Simulation summary

Q: What does DFT-r2SCAN give for Ag2Al4AsPS4 (space group Pmc21)?
A: The net spin moment is 0.00 μB per atom.

Task: estimate the DFT-r2SCAN result for MnP-type zirconium monotelluride.
Answer: net spin moment 0.00 μB per atom

Task: estimate the DFT-r2SCAN result for Ba4SrH4(CN2)3 (space group P4/mbm).
Answer: net spin moment 0.00 μB per atom

Q: What does DFT-HSE06 give for GeK12S12Zn5 (space group P1)?
A: The net spin moment is 0.00 μB per atom.

Q: What does DFT-r2SCAN give for the platinum aluminum germanide Pt5Al2Ge (space group Pbam)?
A: The net spin moment is 0.00 μB per atom.

Q: What does DFT-HSE06 give for CdInF3 (space group Pnma)?
A: The net spin moment is 0.00 μB per atom.

Task: estimate the DFT-HSE06 result for the copper beryllium gallium selenide CuBeGaSe3 (space group Cm).
Answer: net spin moment 0.00 μB per atom

Q: What does r2SCAN+rVV10 give for BiGe12Sc3Se18 (space group R-3)?
A: The net spin moment is 0.00 μB per atom.

Q: What does DFT-r2SCAN give for the magnesium titanium rhenium nitride Mg4Ti15ReN20 (space group P2/m) (remark: the magnetic order is undecided)?
A: The net spin moment is 0.01 μB per atom.

Q: What does DFT-r2SCAN give for NiIrGe2 (space group Pmc21)?
A: The net spin moment is 0.00 μB per atom.

Q: What does HSEsol give for In4GaAs5 (space group R3m)?
A: The net spin moment is 0.00 μB per atom.

Task: estimate the r2SCAN+rVV10 result for VSiSe3 (space group R-3).
Answer: net spin moment 0.00 μB per atom

Q: What does DFT-r2SCAN give for As2OSr4 (space group I4/mmm)?
A: The net spin moment is 0.00 μB per atom.

Task: estimate the DFT-r2SCAN result for intermetallic Ni2Pd4Pt3 (space group I4mm).
Answer: net spin moment 0.50 μB per atom

Q: What does DFT-r2SCAN give for BeK2S4Si (space group C2/c)?
A: The net spin moment is 0.00 μB per atom.

Q: What does DFT-r2SCAN give for digallium trisulfide (Ga2S3) (space group C2/m)?
A: The net spin moment is 0.00 μB per atom.